{"formula": "ZrSSe", "sg": "P2/m, #10", "case": "isolated sheet, N = 4 layers", "xc": "r²SCAN+rVV10", "mean electron effective mass [electron masses]": 0.43}
{"formula": "Sr2NiCu(11-20) surface", "sg": "R3m, #160", "case": "4.2 Å thin film", "xc": "HISS", "theoretical band gap [eV]": 0.00}
{"formula": "Ta2WMoCo8", "sg": "P3m1, #156", "case": "Sc-on-Ta substitution (Sc_Ta) (next to 12 Co, 3 Ta and 1 W), 1/6 substitution", "xc": "r²SCAN", "density of states within about 0.4 eV of the Fermi level [states/eV per atom]": 1.106, "spin polarisation near the Fermi level [%]": -30.36, "net spin moment of the cell [μB]": 39.41, "largest spin moment on one atom [μB]": 1.825}
{"formula": "Mo2VReS8", "sg": "Cm, #8", "case": "Sb-on-S substitution (Sb_S) (site 6 of 8), 1/16 substitution", "xc": "vdW-DF-cx", "density of states within about 0.4 eV of the Fermi level [states/eV per atom]": 0.254}
{"formula": "SiGe(0 0 1) surface", "sg": "Pmma, #51", "case": "16.6-Å-thick slab passivated with hydrogen", "xc": "HSE06", "ionization potential [eV]": 4.88}
{"formula": "Pd3AgCu2", "sg": "P4/mmm", "case": "neutral Pd vacancy (8-fold site), 24-atom cell, from the pure elements", "xc": "r²SCAN", "formation energy [eV]": 1.30}
{"formula": "LiScC2O6", "sg": "R-3, #148", "case": "neutral O monovacancy (V_O), 30-atom supercell, referenced to the pure elements", "xc": "PBEsol", "formation energy [eV]": 4.78}
{"formula": "PtNi2", "sg": "C2/m", "case": "(100) surface, 3.9 Å film", "xc": "N12", "work function [eV]": 4.48}
{"formula": "SrZnO2(10-10) surface", "sg": "P3121, #152", "case": "16.3 Å thin film", "xc": "MACE-MPA-0+D3(BJ) (machine-learned potential)", "surface energy [J/m²]": 1.22}
{"formula": "Au2AgCuIn", "sg": "R3m", "case": "(11-20) surface, 4.5 Å film", "xc": "r²SCAN", "mean distance to the nearest neighbour [Å]": 2.674, "distance between the film's outermost nuclei [Å]": 3.876, "shortest distance between two atoms [Å]": 2.353}
{"formula": "Y2PdCuAl4", "sg": "Amm2, #38", "case": "Au-on-Cu substitution (Au_Cu), 1/4 substitution", "xc": "LDA", "remark": "doubtful: it includes the strain energy of another functional's geometry", "substitution energy [eV]": -1.09}
{"formula": "TiMnRh2", "sg": "P4/mmm", "case": "neutral Mn-on-Rh antisite, 32-atom cell", "xc": "r²SCAN", "mean outward shift of the defect site's first shell of neighbours [Å]": 0.002, "largest shift of a host atom [Å]": 0.079}